Computed values

Zn6Rh3Ni in P21/m
functional: r2SCAN
electric field gradient V_zz at Ni: -2.44 ×10²¹ V/m²
EFG asymmetry parameter η at the Ni site: 0.03
absolute value of eQV_zz/h at the nickel nucleus: 9.55 MHz
frequency of the uppermost Ni NQR line: 4.77 MHz

CrTl2K2Cl6 in C2/m
functional: r2SCAN+U+rVV10
electric field gradient V_zz at K: 1.04 ×10²¹ V/m²
EFG asymmetry parameter η at the K site: 0.81
absolute value of eQV_zz/h at the potassium nucleus: 1.51 MHz
frequency of the uppermost K NQR line: 0.836 MHz
electric field gradient V_zz at Tl: 5.73 ×10²¹ V/m²
EFG asymmetry parameter η at the Tl site: 0.64

Zn4RuTi5 in P4/mmm
functional: r2SCAN
electric field gradient V_zz at Ru: -1.32 ×10²¹ V/m²
EFG asymmetry parameter η at the Ru site: 0.00
absolute value of eQV_zz/h at the ruthenium nucleus: 14.7 MHz
frequency of the uppermost Ru NQR line: 4.41 MHz

PaNa2Sb2Se6 in C2/m
functional: r2SCAN+rVV10
electric field gradient V_zz at Na: 0.26 ×10²¹ V/m²
EFG asymmetry parameter η at the Na site: 0.27
absolute value of eQV_zz/h at the sodium nucleus: 0.647 MHz
frequency of the uppermost Na NQR line: 0.327 MHz
electric field gradient V_zz at Sb: 3.63 ×10²¹ V/m²
EFG asymmetry parameter η at the Sb site: 0.67

ReHo2C2 in Pnma
functional: r2SCAN
electric field gradient V_zz at Re: -45.9 ×10²¹ V/m²
EFG asymmetry parameter η at the Re site: 0.69
absolute value of eQV_zz/h at the rhenium nucleus: 2154 MHz
frequency of the uppermost Re NQR line: 600 MHz

PbCs2Br2F2 in I4/mmm
functional: r2SCAN+rVV10
electric field gradient V_zz at Cs: 2.32 ×10²¹ V/m²
EFG asymmetry parameter η at the Cs site: 0.00
absolute value of eQV_zz/h at the cesium nucleus: 0.192 MHz
frequency of the uppermost Cs NQR line: 0.041 MHz
electric field gradient V_zz at Pb: -15.5 ×10²¹ V/m²
EFG asymmetry parameter η at the Pb site: 0.00

ThTl2I2Br4 in C2/m
functional: r2SCAN+rVV10
electric field gradient V_zz at Tl: -4.03 ×10²¹ V/m²
EFG asymmetry parameter η at the Tl site: 0.36
electric field gradient V_zz at Th: 12.8 ×10²¹ V/m²
EFG asymmetry parameter η at the Th site: 0.94
absolute value of eQV_zz/h at the thorium nucleus: 960 MHz
frequency of the uppermost Th NQR line: 257 MHz

Tc2Br8F in P-1
functional: r2SCAN+rVV10
electric field gradient V_zz at Tc: -8.20 ×10²¹ V/m²
EFG asymmetry parameter η at the Tc site: 0.18
absolute value of eQV_zz/h at the technetium nucleus: 25.6 MHz
frequency of the uppermost Tc NQR line: 4.25 MHz
electric field gradient V_zz at F: 17.2 ×10²¹ V/m²
EFG asymmetry parameter η at the F site: 0.15

GaNi14Ti in P4/mmm
functional: r2SCAN
electric field gradient V_zz at Ti: -1.58 ×10²¹ V/m²
EFG asymmetry parameter η at the Ti site: 0.00
absolute value of eQV_zz/h at the titanium nucleus: 9.45 MHz
frequency of the uppermost Ti NQR line: 2.03 MHz
electric field gradient V_zz at Ga: 0.16 ×10²¹ V/m²
EFG asymmetry parameter η at the Ga site: 0.00

LaLi3I6 in C2
functional: r2SCAN+rVV10
electric field gradient V_zz at La: 1.98 ×10²¹ V/m²
EFG asymmetry parameter η at the La site: 0.25
absolute value of eQV_zz/h at the lanthanum nucleus: 9.86 MHz
frequency of the uppermost La NQR line: 2.10 MHz

AlYTe3 in Ama2
functional: r2SCAN+rVV10
electric field gradient V_zz at Y: -2.40 ×10²¹ V/m²
EFG asymmetry parameter η at the Y site: 0.90
electric field gradient V_zz at Al: -0.75 ×10²¹ V/m²
EFG asymmetry parameter η at the Al site: 0.88
absolute value of eQV_zz/h at the aluminum nucleus: 2.66 MHz
frequency of the uppermost Al NQR line: 0.717 MHz

CoRh6Pd in C2/m
functional: r2SCAN
electric field gradient V_zz at Co: 1.78 ×10²¹ V/m²
EFG asymmetry parameter η at the Co site: 0.54
absolute value of eQV_zz/h at the cobalt nucleus: 18.1 MHz
frequency of the uppermost Co NQR line: 3.76 MHz
electric field gradient V_zz at Pd: 1.01 ×10²¹ V/m²
EFG asymmetry parameter η at the Pd site: 0.27